1. RbC2N2Br (C2/m, no. 12), (001) in-plane biaxial strain of -0.75%: GW (G0W0@HSE06) calculated bandgap energy 8.59 eV
2. CdBi2HfO6 (R3): r2SCAN meta-GGA (remark: without LO-TO splitting) highest phonon wavenumber at q = 0 (without LO–TO splitting) 659 cm-1
3. IrBa (R-3m, no. 166): BEEF-vdW (remark: doubtful) c-axis Drude plasma frequency 1.539 eV
4. PtV (Pm-3m, no. 221), lattice fixed to that of VRu: rSCAN largest atomic spin magnetic moment 1.926 μB
5. CdMg5TeS2Se3 (Pmm2, no. 25): PET-OMat-S (machine-learned potential) enthalpy of formation -1.05 eV per atom
6. beta-tungsten, +1% strain applied along the [110] axis: BEEF-vdW N(E) within ~0.2 eV of EF 0.317 states/eV per atom, strain energy per atom 1.547 meV atom⁻¹, stress along the uniaxial loading direction (positive for tension) 3.046 GPa
7. Bi2Si2O7 (C2/m, no. 12): HSE06 hybrid DFT enthalpy of formation -2.10 eV per atom
8. Cs2SnZn2Te4 (C2/m): GGA-PBEsol (remark: without LO-TO splitting) highest phonon wavenumber at q = 0 (without LO–TO splitting) 192 cm-1
9. In7P5Sb2 (R3m, no. 160): r2SCAN meta-GGA (remark: without LO-TO splitting) highest phonon wavenumber at q = 0 (without LO–TO splitting) 322 cm-1
10. Cr2Ir (Fd-3m): HSE06 hybrid DFT (remark: without LO-TO splitting) highest phonon wavenumber at q = 0 (without LO–TO splitting) 289 cm-1
11. LiVCoAl (F-43m), -1.2% biaxial strain in the (001) plane: r2SCAN meta-GGA (remark: without LO-TO splitting) highest phonon wavenumber at q = 0 (without LO–TO splitting) 546 cm-1
12. SnSi5C6 (P3m1): r2SCAN meta-GGA (remark: without LO-TO splitting) highest phonon wavenumber at q = 0 (without LO–TO splitting) 943 cm-1